Simulation summary

Formula & Space group & Theory & Result \\
\hline
monoclinic Lu2Mo4O15 & P21/c, No. 14 & r2SCAN & nearest neighbours (Mo–O) 1.74 Å; nearest neighbours (Lu–O) 2.21 Å \\
Li3PoO3(OH) & P21/m & r2SCAN+rVV10 & energy above hull 0.0 meV/atom; cohesive energy 4.02 eV/atom; density 4.90 g/cm³; formation energy with spin-orbit coupling -1.621 eV/atom \\
triclinic Na2BSO4F3 & P-1, No. 2 & r2SCAN & mean Bader charge (Na) 0.91 e; mean Bader charge (B) 2.50 e; mean Bader charge (S) 4.08 e; mean Bader charge (O) -1.46 e; mean Bader charge (F) -0.86 e \\
MgIn3Ga3 & R-3 & r2SCAN & volume 22 Å³/atom \\
monoclinic C12H14Cl2I4N2Pb & P21/c, No. 14 & r2SCAN with spin–orbit coupling & valence spin splitting 0.00 meV; valence spin splitting coefficient α 0.00 eV Å; conduction spin splitting 0.00 meV; conduction spin splitting coefficient α 0.00 eV Å \\
AgTe4Se7 & Cm & r2SCAN+rVV10 & volume 27 Å³/atom \\
Sr5Al5Ge & P-6m2 & r2SCAN & nearest neighbours (Al–Al) 2.69 Å; nearest neighbours (Sr–Al) 3.30 Å; nearest neighbours (Sr–Ge) 3.33 Å \\
Cu2AgAl & Pmmn & r2SCAN & resistivity times mean free path along worst axis 9.40 ×10⁻¹⁶ Ω m² \\
tetragonal La2YTe4 & I-42d, No. 122 & r2SCAN+rVV10 & formation energy -1.8 eV/atom \\
γ-MnSe & - & r2SCAN & electron mass (in the ab plane) 2.0 m_e; electron mass (along c) 2.1 m_e \\
La2Mo3O12 & C2/c & r2SCAN shifted to the HSE06 gap & onset of direct absorption at 1 per μm 5.17 eV; computed onset above band gap 0.07 eV; onset of direct absorption at 10 per μm 5.31 eV; direct absorption at 589 nm 0.00 per μm; efficiency of an ideal solar cell 0.5 μm thick by direct absorption 0.0 % \\
tetragonal AlCrGeO6 & P42nm, No. 102 & r2SCAN+U & magnetisation 0.14 T; spin polarisation at Fermi level 100 % \\
monoclinic La8RhIn2 & C2/m, No. 12 & r2SCAN & states at the Fermi level 0.98 per eV per atom \\
hexagonal ScAuGe & P63mc, No. 186 & r2SCAN & states at the Fermi level 0.14 per eV per atom \\
CaZrAs & I4/mmm & r2SCAN & formation energy -1.0 eV/atom \\
Y4CoPd3 & P4/mmm & r2SCAN & electrons per atom (filled shells, Y 4d) 2.1; band centre from the Fermi level (filled shells, Y 4d) -2.26 eV; electrons per atom (filled shells, Co 3d) 7.8; band centre from the Fermi level (filled shells, Co 3d) -1.94 eV; electrons per atom (filled shells, Pd 4d) 9.3; band centre from the Fermi level (filled shells, Pd 4d) -3.45 eV \\
orthorhombic Ta2NbW3Mo6 & Immm, No. 71 & r2SCAN & nearest neighbours (W–Mo) 2.75 Å; nearest neighbours (Nb–Mo) 2.76 Å; nearest neighbours (Ta–Mo) 2.76 Å \\
BaRhIrGe2 & I-4m2 & HSE06 & computed band gap 0.0 eV \\
rhombohedral K2HgGeCl6 & R3, No. 146 & r2SCAN+rVV10 & distance to the next valence band 1.55 eV \\
orthorhombic Ba3Si5 & Cmcm, No. 63 & r2SCAN & permittivity at 633 nm (ε1) 6.6; permittivity at 633 nm (ε2) 8.4 \\
BaLa2Si6 & P6/mmm & r2SCAN & nearest neighbours (Si–Si) 2.33 Å; nearest neighbours (La–Si) 3.31 Å; nearest neighbours (Ba–Si) 3.34 Å \\
orthorhombic NaFe(PO4)F & Pbcn, No. 60 & r2SCAN+U & mean Bader basin volume (Na) 9.1 Å³; mean Bader basin volume (Fe) 7.7 Å³; mean Bader basin volume (P) 2.8 Å³; mean Bader basin volume (O) 16.8 Å³; mean Bader basin volume (F) 13.6 Å³ \\
Cr2SiO4 & Fddd & r2SCAN+U & Neel temperature 55 K; mean field temperature 819 K; Curie Weiss temperature -863 K; magnon bandwidth 42 meV; fastest magnon speed 15 km/s; slowest magnon speed 5.1 km/s \\
cubic LiCaRhH6 & F-43m, No. 216 & r2SCAN & nearest neighbours (Rh–H) 1.65 Å; nearest neighbours (Ca–H) 2.47 Å; nearest neighbours (Li–H) 2.47 Å \\